Simulation summary

According to rev-vdW-DF2, CH2 adsorbed on Ru(0001) precovered with 1.3 dmpd per nm² (1.59 nm² cell, dmpd: 2,4-dimethylpentadienyl) has a minimum adsorbate–surface C–Ru distance of 2.06 Å, a minimum adsorbate–surface H–Ru distance of 1.80 Å and a d_max(C-H) within the adsorbate of 1.23 Å.
At the PBEsol on r2SCAN geometries level, an additional germanium atom in the amorphous Ir45Ta55 matrix (initially placed in the largest voids and relaxed, averaged over sites) (remark: the same calculation in r2SCAN missed its lab check; a learned potential made the glass; some hops end in hardly any well; single hops understate the barrier to diffusion) shows a single-hop diffusion barrier, easiest hop of 1.13 eV.
According to LAK on r2SCAN geometries, an In atom (bonded to 6 O; 3.71 Å from the defect) at interstitial H (charge -1; as H on metal; nearest metals In at 1.8 Å, In at 2.0 Å, Zn at 2.5 Å, Zn at 2.7 Å and In at 2.9 Å) in amorphous In-Ga-Zn oxide (In:Ga:Zn = 5:1:3) (remark: such values missed their lab check, which had only other elements; a learned potential made the glass; usually not the lowest form at this charge; the sign means little, as η is near 1) has a ¹¹⁵In quadrupole coupling C_Q (eQV_zz/h) of -180 MHz.
According to transition-state theory on r2SCAN+rVV10, a lone silicon adatom on monolayer MoTe2 (remark: this method missed its lab check on barriers; functionals disagree on its spin) has a k_hop per path along the easiest direction (T = 25 °C) of 6.3e+09 s⁻¹ and a k_hop per path along the easiest direction (T = 100 °C) of 1.6e+10 s⁻¹.
At the r2SCAN+rVV10//rev-vdW-DF2 level, bond cleavage in adsorbed MoO2I yielding MoOI* + O* on the Mo/Si termination of tetragonal MoSi2(110) (remark: this method puts whole depositions too far uphill) shows a reaction energy at infinite separation of the adsorbed species of -0.25 eV.
At the rev-vdW-DF2//r2SCAN+rVV10 level, the reaction Ga(C2H5)3(g) → Ga(C2H5)2* + C2H5* (dissociative adsorption; Ga(C2H5)2 goes to the P atom and C2H5 to the Ga atom) at the two atoms of one dimer (bare Ga and bare P) on clean GaP(001)-2×4 with mixed dimers (2.36 nm² cell) (remark: not checked against measurements) shows an adsorption energy before reaction, E(adsorbed) − E(separated) of -0.96 eV and an overall reaction energy, from the separated reactants to the product of -1.41 eV.
At the r²SCAN level, an O atom (bonded to 3 Ga at 1.84 to 2.22 Å) in a-GaZnO (Ga:Zn = 2:1) (melt-quench model no. 3, without defects) (remark: such values missed their lab check; a learned potential made the glass) shows a NQCC C_Q for ¹⁷O of 5.73 MHz and an EFG tensor asymmetry of 0.73.
At the r2SCAN on r2SCAN+rVV10 geometries level, one He atom in amorphous SnO2 (at one cell's lowest site, centred 2.34 Å from the nearest atom of the undisturbed glass, closest contact He to O 2.39 Å) (remark: not checked against measurements; a learned potential made the glass) shows an insertion energy (from the gas phase, negative when bound) of 0.34 eV.
At the HSE level, a substitutional silver impurity at the silicon site (Ag_Si) in 3C-SiC in No. 216 (3C polytype, charge -1, spin 1, about C3v symmetry, nucleus: Si with 4 C at 1.84 to 1.90 Å, 1.84 Å from the atom with the most spin, mean of 6 alike) shows a Voronoi spin population of the atom of 0.014 electrons, a s-orbital spin population in the atom's PAW sphere of -0.002 electrons, a N_p↑ − N_p↓ in the atom's PAW sphere of -0.004 electrons and a d-orbital spin population in the atom's PAW sphere of 0.010 electrons.
At the r²SCAN level, As on Si's site next to C on O's site in α-quartz SiO2 in P3221 (net spin 2 μB at charge +3 and 1 μB at charge +2, in a metastable form at charge +2) (remark: it has rearranged away from the named sites; one charge is never the lowest (negative U); the same atoms are lower as another defect; the spin is unsure; the pair isn't bound at some charges; an unsure charge correction; such barriers missed their lab check, and real ones can be far lower) shows a classical barrier to hole trapping by the defect in charge state +2, from configuration-coordinate curves of 0.31 eV and a Marcus hole-capture barrier, q = +2 of 0.30 eV.
At the r²SCAN level, a Ga atom (bonded to 4 O; 3.21 Å from the defect) at interstitial H (charge -1; as H on metal; nearest metals Ga at 1.6 Å, Zn at 2.7 Å, Ga at 3.1 Å, Ga at 3.2 Å and Zn at 3.3 Å) in amorphous In-Ga-Zn oxide (In:Ga:Zn = 1:4:1) (remark: such values missed their lab check; a learned potential made the glass; usually not the lowest form at this charge) shows a nuclear quadrupole coupling constant C_Q of ⁷¹Ga of -8.9 MHz and an EFG tensor asymmetry of 0.71.
At the HSE06 on r2SCAN geometries level, an In atom (bonded to 5 O; 3.30 Å from the defect) at an O vacancy (charge 0; the missing O was bonded to 4 In; nearest metals In at 1.8 Å, In at 2.0 Å, In at 2.4 Å, In at 2.6 Å and In at 3.3 Å) in a-InGaO (In:Ga = 3:1) (remark: such values missed their lab check, which had only other elements; a learned potential made the glass; it may ionize in a larger cell) shows a ¹¹⁵In quadrupole coupling C_Q (eQV_zz/h) of -302 MHz.